Calculated properties

| Formula | System | Functional | Remark | Shortest Hf–O bond [Å] | d_max(Hf–O) [Å] | Minimum substrate–adsorbate bond length d(Hf–Cl) [Å] | Longest Hf–Cl bond length to the adsorbate [Å] |
|---|---|---|---|---|---|---|---|
| bare, unpassivated (001) surface of the monoclinic polymorph of HfO2 | surface Hf atom (bonded to 4 O, and to 2 Cl of the adsorbate; 0.8 Å below the adsorbate-free surface's top heavy atom) beside intact adsorbed BCl3, surface concentration Γ = 0.95 nm⁻² | r²SCAN+rVV10 | the surface is metastable, as it has a lower form; at best metastable, as a reacted form is lower; a bond of the surface opens | 1.90 | 2.18 | 2.72 | 2.79 |